crystal, symmetry, method, m_e* [m_0]
Cs₃CoCl₇, P2₁/c, r2SCAN+U+rVV10, 3.60
Rb₃TiBr₇, Cm, r2SCAN+rVV10, 7.60
K2NaSbSe4, I-42m, r2SCAN+rVV10, 0.70
Fr3FeH6, Fm-3m, DFT-r2SCAN, 0.66